DFT results

* LaTi2Rh2 (I4/mmm), (100) surface, 6.4 Å film: AM05 work function φ 3.03 eV
* GeIrMnTi (F-43m), (110) surface plane, 4.2 Å thick film: r²SCAN (remark: doubtful) work function φ 4.37 eV
* PtSi2Y3Zn3 (P-62m), (10-10) surface plane, 17.6 Å thick film: r2SCAN+D3(BJ)-ATM work function φ 2.97 eV
* Cr2NbSe6, neutral Se vacancy (next to 2 Cr and 1 Nb) in a sheet, simulation box of 27 atoms: GGA-PBEsol (remark: doubtful: the result may have an error that comes from the set-up or the analysis) work function φ 5.08 eV